First-principles data

A pair made of a zinc monovacancy and copper replacing zinc in wurtzite ZnO in No. 186 (charge 0, spin 3/2, about C1 symmetry, nucleus: Zn with 4 O at 1.94 to 2.01 Å, 4.57 Å from the atom with the most spin) was studied in DD-PBE0 on HSE06 geometries (remark: sensitive to the k-mesh; the isotropic part lacks core polarization), where its isotropic hyperfine coupling constant of ⁶⁷Zn equals -6.37 MHz and its ⁶⁷Zn dipolar hyperfine coupling T (A∥ = a_iso + 2T) equals -0.60 MHz.